Simulation summary

We ran r2SCAN+D3(BJ) on SnZnO2 [Pm] (at 16 GPa) and found that its calculated energy band gap is 0.00 eV. We ran HSE06@PBE on GeSi₂N₄ [P2₁/m] (under biaxial strain of +1% in the (001) plane) and found that its calculated energy band gap is 4.84 eV.